Computed values

* Ti2MnGe [F-43m]: r2SCAN mass density 6.23 g/cc, energy relative to competing phases 239 meV/atom, energy of cohesion 4.41 eV per atom, DOS at E$_F$ 0.80 per eV per atom
* Al$_2$(N$_3$)$_3$N [R$\bar{3}$m, rhombohedral]: r2SCAN mass density 0.79 g/cc, energy relative to competing phases 733 meV/atom, energy of cohesion 4.41 eV per atom